Computed values

With Stillinger-Weber (force field), we obtain for rhombohedral Hg3Se2Te2Zn [No. 160] a bulk modulus of 49 GPa. Calculations on trigonal BaIO6Rh [No. 149] with DFT-r2SCAN yield a bulk modulus of 101 GPa. With WC, we obtain for trigonal HgPbS2 [No. 156] a bulk modulus of 54 GPa. Calculations on tetragonal Co3SbSn2 [No. 123] with PET-OMat-S (machine-learned potential) yield a bulk modulus of 99 GPa. Calculations on HfZrSi2C4 [P3m1] with PET-OMat-S (machine-learned potential) yield a bulk modulus of 159 GPa. With DFT-HSE06, we obtain for rhombohedral LaO6Sr2Ta [No. 148] a bulk modulus of 131 GPa. Calculations on LiSiNO [Pmmn] with MACE-MPA-0 (machine-learned potential) yield a bulk modulus of 153 GPa. Calculations on monoclinic Au2CuIn2 [No. 12] with PET-OMat-S (machine-learned potential) (remark: doubtful: it relaxed to a cell whose proportions differ from the given one's by over 8%) yield a bulk modulus of 63 GPa. Calculations on BaIrRhO6 [P-31m] with MACE-MPA-0 (machine-learned potential) yield a bulk modulus of 79 GPa. Calculations on cubic Cl6Cs2InNa [No. 225] with DFT-r2SCAN yield a bulk modulus of 23 GPa. Calculations on orthorhombic BeSe2Te2Zn3 [No. 25] with SevenNet-l3i5 (machine-learned potential) yield a bulk modulus of 50 GPa. With SevenNet-l3i5 (machine-learned potential), we obtain for trigonal AlInN3Sc [No. 156] a bulk modulus of 148 GPa. With PET-OMat-S (machine-learned potential), we obtain for tetragonal Fe5Zn [No. 123] a bulk modulus of 112 GPa. With SevenNet-0 (machine-learned potential), we obtain for orthorhombic AlCu2Pt3 [No. 65] a bulk modulus of 187 GPa. With rVV10, we obtain for rhombohedral BSbSe [No. 166] a bulk modulus of 50 GPa. With SG4, we obtain for tetragonal AlMg2Ti [No. 123] a bulk modulus of 73 GPa. With SevenNet-0 (machine-learned potential), we obtain for triclinic Cd2HgS4Zn [No. 1] a bulk modulus of 54 GPa. Calculations on monoclinic C8H2I4O4 [No. 12] with r2SCAN+D3(BJ) yield a bulk modulus of 13 GPa. Calculations on tetragonal BiCuIn2Se2 [No. 119] with DFT (LDA) yield a bulk modulus of 55 GPa. With MACE-MPA-0 (machine-learned potential), we obtain for orthorhombic CoMoRu6 [No. 35] a bulk modulus of 315 GPa. Calculations on Sr4Hg5La [P4/mmm] with DFT-PBEsol yield a bulk modulus of 37 GPa. With PET-OMat-S (machine-learned potential), we obtain for tetragonal Cd3Fe4Ge [No. 123] a bulk modulus of 75 GPa. Calculations on cubic PuTl3 [No. 221] with PET-OMat-S (machine-learned potential) yield a bulk modulus of 40 GPa. Calculations on cubic CrFe3 [No. 223] with DFT-r2SCAN (remark: doubtful) yield a bulk modulus of 141 GPa.